Calculations on Ba2SrHfTi2O9 (Cmmm) (+1% biaxial strain in the (001) plane) with r2SCAN meta-GGA yield a strain energy of 2.743 meV per atom and a direction-averaged in-plane stress σ_ip (positive for tension) of 3.524 GPa.

Calculations on trigonal ordered WS1.5Se0.5 (P3m1, trigonal) (uniaxial strain ε = +3% along [11-20]) with PET-OMAD-S+D3(BJ) (machine-learned potential) yield a strain energy of 10.36 meV per atom and a uniaxial stress (+ tensile, − compressive) of 6.479 GPa.

With PET-OMat-S (machine-learned potential), we obtain for TaNbN2 (C2/m) (+1.5% shear strain between [001] and [010]) a strain energy of 1.056 meV per atom and a σ_shear of 2.042 GPa.

Calculations on orthorhombic Hf2NbVO8 (Cmm2, orthorhombic) (uniaxial strain ε = -2% along [100]) with PET-OMat-S (machine-learned potential) yield a strain energy of 6.081 meV per atom and a uniaxial stress (+ tensile, − compressive) of -7.942 GPa.

Calculations on Ba3Ti2SnO9 (P4/mmm) (+0.8% biaxial strain in the (100) plane) with rigid-ion Morse (force field) yield a strain energy of 1.274 meV per atom and a direction-averaged in-plane stress σ_ip (positive for tension) of 1.903 GPa.

With MACE-MPA-0 (machine-learned potential), we obtain for trigonal InAl5N5Sb (P3m1, trigonal) (ε_biax = +1% in the (0001) plane) a strain energy of 1.914 meV per atom and a direction-averaged in-plane stress σ_ip (positive for tension) of 2.175 GPa.

Calculations on trigonal PtS2 (P-3m1, trigonal) (ε_biax = +0.8% in the (0001) plane) with PET-MAD-S 1.6+D3(BJ) (machine-learned potential) (remark: doubtful: it relaxed to a cell whose proportions differ from the given one's by over 8%) yield a strain energy of 1.363 meV per atom and a direction-averaged in-plane stress σ_ip (positive for tension) of 1.480 GPa.

With r2SCAN meta-GGA, we obtain for trigonal Al3SbAs2 (P3m1, trigonal) (+2.25% [11-20]/[1-100] shear strain) a strain energy of 1.708 meV per atom and a σ_shear of 0.973 GPa.

Calculations on CoNiSi4 (P4/mmm) (-1.2% biaxial strain in the (001) plane) with GFN1-xTB (tight binding) yield a strain energy of 0.703 meV per atom and a direction-averaged in-plane stress σ_ip (positive for tension) of -1.021 GPa.

Calculations on Sn2Ge3Se3Te2 (R3m) (-1.2% uniaxial strain along [010]) with PET-OMAD-S (machine-learned potential) yield a strain energy of 0.484 meV per atom and a uniaxial stress (+ tensile, − compressive) of -0.526 GPa.

Calculations on tetragonal SrBaTi2O6 (P4/mmm, tetragonal) (ε_biax = -2% in the (001) plane) with PET-OMat-S (machine-learned potential) yield a strain energy of 11.01 meV per atom and a direction-averaged in-plane stress σ_ip (positive for tension) of -7.246 GPa.

Calculations on trigonal ordered Si0.5Ge0.5 (P3m1, trigonal) (ε_biax = +1% in the (0001) plane) with DFT (PBEsol) yield a strain energy of 2.597 meV per atom and a direction-averaged in-plane stress σ_ip (positive for tension) of 1.923 GPa.

With WC, we obtain for tetragonal KFe2BiAs (I4mm, tetragonal) (ε_biax = +2.25% in the (100) plane) (remark: doubtful) a strain energy of -0.177 meV per atom.

Calculations on orthorhombic BC2N (Pmm2, orthorhombic) (uniaxial strain ε = +3% along [010]) with DFT-LDA yield a strain energy of 14.03 meV per atom and a uniaxial stress (+ tensile, − compressive) of 25.23 GPa.

With DFT (PBE), we obtain for cubic ordered LiBr0.75Cl0.25 (Pm-3m, cubic) (+2.25% [001]/[110] shear strain) a strain energy of 0.638 meV per atom and a σ_shear of 0.456 GPa.

Calculations on cubic MnFeNi6 (Fm-3m, cubic) (ε_biax = -1.5% in the (001) plane) with MEAM (force field) yield a strain energy of 3.573 meV per atom and a direction-averaged in-plane stress σ_ip (positive for tension) of -3.473 GPa.